We ran PET-MAD-S 1.6 (machine-learned potential) on AlB4N5 (R3m) and found that its elastic constant C44 is 183.0 GPa, its Poisson's ratio (Hill average) is 0.190, its Vickers hardness (empirical estimate) is 36.74 GPa, its longitudinal speed of sound in a polycrystal is 13.58 km/s, its transverse speed of sound in a polycrystal is 8.403 km/s and its elastic Debye temperature is 1459 K.
When LiN3 (lithium azide) (R-3m) is calculated with PET-OMat-S (machine-learned potential) (remark: doubtful: the cell is unstable against strain in DFT), the elastic constant C44 is 7.68 GPa, the Poisson's ratio (Hill average) is 0.295, the longitudinal speed of sound in a polycrystal is 5.450 km/s, the transverse speed of sound in a polycrystal is 2.940 km/s and the elastic Debye temperature is 436.0 K.